Na2TlBiI4Br2 (P1) was studied in PET-OMat-S (machine-learned potential), where its ΔEf equals -1.0 eV atom⁻¹. Ta2GaC MAX phase (P63/mmc) (+2.4% biaxial strain in the (0001) plane, other dimensions held) was studied in r2SCAN+rVV10, where its theoretical band gap Eg equals 0.0 eV. Cd2Fe3Si (R-3m) (+0.8% biaxial strain in the (0001) plane) was studied in HSE06, where its frequency of the lowest Γ-point optical mode (negative values denote imaginary frequencies) equals 103.8 cm-1. SiSn (P63mc) (pressure: 2 GPa) was studied in PBEsol+SOC (remark: doubtful: the gap is so narrow that the bands may be crossed or inverted), where its theoretical band gap Eg equals 0.1 eV.